DFT results

formula, system, theory, remark, reactive adsorption energy from the gas (negative if exothermic) [eV]
"ClF₃ on wurtzite-type ZnO(10-10) bearing 3.0 singly coordinated OH, 3.0 bridging OH and 3.0 molecular H₂O per nm²", "coverage 0.75 per nm², reacted: split into OFCl (with O from the surface, unbound) and 2 × F (on Zn), 2 Cl-F bonds opened", r2SCAN+rVV10, not checked against measurements; other products may be lower, -2.67